Calculations on the reaction Ru(EtCp)* + H2 → RuH* + EtCpH on a-Ta2O5 at 4.7 OH nm⁻² with surface-bound O-Ru(EtCp)* from the Ru(EtCp)(dmpd) + O-H* ligand-exchange step with Hdmpd elimination (1.27 nm² cell) with optB88-vdW//r2SCAN+rVV10 (remark: not checked against measurements; a structure isn't fully relaxed; one patch of a glass that a learned potential made; the precursor's own reaction is doubtful; the slab has a lower form) yield an overall reaction energy, separated reactants to separated products of 4.05 eV. Calculations on Mo(CO)6 adsorbed on a full inhibitor layer of 1-hexyne (bound by BuCCH → C6H9* + ½ H2; 5.6 per nm²), less one molecule per cell, on bare TiN(100) slab (1.78 nm² cell, gas at 10 Pa) with transition-state theory on rev-vdW-DF2//r2SCAN+rVV10 (remark: not checked against measurements; with estimated vibrations) yield a log10 of the equilibrium fractional coverage by the intact molecule at 250 °C, ignoring reactions of -8.5. With r2SCAN+rVV10, we obtain for the reaction [C2H3O2]* + WF6 → F* + [C2H3O2]WF5* at a full inhibitor layer of acetic acid (bound by AcOH → C2H3O2* + ½ H2; 7.4 per nm²), less one molecule per cell, on bare W(110) (1.48 nm² cell) (remark: not checked against measurements; a higher saddle may lie on the way; an unconfirmed saddle) a transition-state energy referenced to the reactants at infinite separation of 1.55 eV. Calculations on H2O adsorbed on a full inhibitor layer of 1-octanethiol (bound by OctSH → C8H17S* + ½ H2; 5.7 per nm²) on clean Ru(0001) (1.57 nm² cell) with RPBE//r2SCAN+rVV10 (remark: r2SCAN+rVV10 missed its lab check on layers' densities and losses) yield a molecular adsorption energy, E(surface + molecule) − E(surface) − E(molecule) of 0.58 eV. Calculations on the reaction [C3H3N2]H* + Hf(NMe2)4 → [C3H3N2]Hf(NMe2)3* + HNMe2 (Hf(NMe2)4 = tetrakis(dimethylamido)hafnium) at a full inhibitor layer of imidazole (bound by imidazole + OH* → C3H3N2* + H2O; 3.3 per nm²) on a-HfO2 slab with 6.7 surface OH per nm² (1.19 nm² cell) with r2SCAN+rVV10 (remark: one patch of a glass that a learned potential made) yield a net Bader charge of the reacting H atom at the TS of 0.52 e and a net Bader charge of the reacting Hf atom at the TS of 2.45 e. With optB88-vdW//r2SCAN+rVV10, we obtain for the reaction Mo(NtBu)2(NMe2)2 → Mo(NtBu)2(NMe2)* + NMe2* (Mo(NtBu)2(NMe2)2 = bis(tert-butylimido)bis(dimethylamido)molybdenum) on wurtzite CoO(0001) with 5.7 bridging OH per nm² (a model of cobalt's native oxide) (1.40 nm² cell) (remark: r2SCAN+rVV10 missed its lab check on barriers; a lower path may exist; this method nearly closes the oxide's gap) a transition-state energy relative to the adsorbed state of 0.83 eV and a transition-state energy referenced to the reactants at infinite separation of -0.99 eV. With transition-state theory on r2SCAN+rVV10, we obtain for the reaction O-H* + Ru(EtCp)2 → O-Ru(EtCp)* + EtCpH (Ru(EtCp)2 = bis(ethylcyclopentadienyl)ruthenium) at a full inhibitor layer of butanoic acid (bound by nPrCOOH + OH* → C4H7O2* + H2O; 3.4 per nm²), less one molecule per cell, on a-SiO2 slab with 4.1 surface OH per nm² (1.45 nm² cell, gas at 10 Pa) (remark: not checked against measurements; one patch of a glass that a learned potential made; the separated products may be too high; the slab has a lower form; with estimated vibrations) a log₁₀ of the Arrhenius prefactor for desorption of the gaseous reaction product, in s⁻¹, at 250 °C of 20.5 and a lg(k_des/s⁻¹) for gaseous product desorption, T = 250 °C of 10.0. Calculations on TiCl4 adsorbed on a full inhibitor layer of (dimethylamino)trimethylsilane (bound by SiMe3(NMe2) + H* → SiC3H9* + C2H7N; 3.4 per nm²) on a-TiO2 slab with 4.1 surface OH per nm² (1.46 nm² cell, gas at 10 Pa) with transition-state theory on r2SCAN+rVV10 (remark: not checked against measurements; one patch of a glass that a learned potential made; with estimated vibrations) yield a log10 of the equilibrium fractional coverage by the intact molecule at 250 °C, ignoring reactions of -3.6. With rev-vdW-DF2//r2SCAN+rVV10, we obtain for H2 adsorbed on a-WO3 (4.1 OH nm⁻²), modelling the native oxide of tungsten, bearing the surface product of O-H* + MoO2Br2 → O-MoO2Br* + HBr (1.46 nm² cell) (remark: not checked against measurements; one patch of a glass that a learned potential made) a molecular adsorption energy, E(surface + molecule) − E(surface) − E(molecule) of -0.11 eV. Calculations on H2 adsorbed on disordered RuO2 layer on Ru(0001), with 3.8 OH per nm² (a model of ruthenium's native oxide), carrying the product of MoCl5 → MoCl4* + Cl* (1.57 nm² cell) with r2SCAN+rVV10 (remark: not checked against measurements; a structure isn't fully relaxed; one patch of a glass that a learned potential made; the precursor's own reaction is doubtful) yield a molecular adsorption energy, E(surface + molecule) − E(surface) − E(molecule) of -0.06 eV. With optB88-vdW//r2SCAN+rVV10, we obtain for (1,3-cyclohexadiene)(methylcyclopentadienyl)iridium adsorbed on amorphous Si3N4 with 4.3 NH2 and 4.3 NH per nm² (1.16 nm² cell) (remark: not checked against measurements; one patch of a glass that a learned potential made; the slab has a lower form) a molecular adsorption energy, E(surface + molecule) − E(surface) − E(molecule) of -1.08 eV. Calculations on the reaction Hf(NEtMe)4 → Hf(NEtMe)3* + NEtMe* (Hf(NEtMe)4 = tetrakis(ethylmethylamido)hafnium) on O-precovered Mo(110) (θ = 0.5 ML, threefold hollows, 2×1 structure) (1.12 nm² cell, gas at 10 Pa) with transition-state theory on rev-vdW-DF2//r2SCAN+rVV10 (remark: this method missed its lab check on sticking probabilities; a lower path may exist; crowded by its periodic images) yield a common logarithm of the forward reaction rate coefficient (per second, from the adsorbed state) at 250 °C of 10.2. With r2SCAN+rVV10, we obtain for the reaction Si-H* + MoOCl4 → Si-MoOCl3* + HCl on 2×1 reconstruction of Si(100) with one NH2 and one H coadsorbed on each dimer and NH2 at the same end of every dimer in a row (1.18 nm² cell) (remark: this method missed its lab check on barriers; an electron probably moves on adsorption) a transition-state energy relative to the adsorbed state of 1.07 eV. Calculations on the reaction O-H* + SiMe3(NMe2) → O-SiMe3* + HNMe2 (SiMe3(NMe2) = (dimethylamino)trimethylsilane) on a-Al2O3 slab with 7.2 surface OH per nm² (1.11 nm² cell, gas at 10 Pa) with transition-state theory on HSE06-D3(BJ)//r2SCAN+rVV10 (remark: r2SCAN+rVV10 missed its lab check on sticking probabilities; one patch of a glass that a learned potential made; the saddle may be that of another motion; the slab has a lower form) yield a log10 of the reverse rate constant in s⁻¹ at 250 °C of -3.8. Calculations on the reaction O-H* + Ru(EtCp)2 → O-Ru(EtCp)* + EtCpH (Ru(EtCp)2 = bis(ethylcyclopentadienyl)ruthenium) at a full inhibitor layer of aniline (bound by aniline + OH* → C6H6N* + H2O; 4.3 per nm²) on a-InGaZnO4 slab with 6.9 surface OH per nm² (1.16 nm² cell) with r2SCAN+rVV10 (remark: not checked against measurements; a higher saddle may lie on the way; one patch of a glass that a learned potential made; the slab has a lower form) yield a transition-state energy referenced to the reactants at infinite separation of 3.15 eV, a transition-state energy relative to the adsorbed state of 3.92 eV and a shift of the transition-state energy by the inhibitor, inhibited less uninhibited surface, each at its best site of 2.53 eV. Calculations on the reaction O-[C4H12NSi]* + MoO2Cl2 → O-MoO2Cl* + [C4H12NSi]Cl at a full inhibitor layer of bis(dimethylamino)dimethylsilane (bound by SiMe2(NMe2)2 + H* → SiC4H12N* + C2H7N; 2.0 per nm²), less one molecule per cell, on amorphous MoO3 with 4.1 OH per nm² (a model of molybdenum's native oxide) (1.46 nm² cell, gas at 10 Pa) with transition-state theory on rev-vdW-DF2//r2SCAN+rVV10 (remark: not checked against measurements; one patch of a glass that a learned potential made; with estimated vibrations) yield a log10 of the net rate per site in s⁻¹ at 250 °C, for this reaction in the absence of competing ones of -9.0, a log10 of the net rate per site in s⁻¹ at 400 °C, for this reaction in the absence of competing ones of -7.1 and a log10 of the net rate per site in s⁻¹ at 550 °C, for this reaction in the absence of competing ones of -5.9.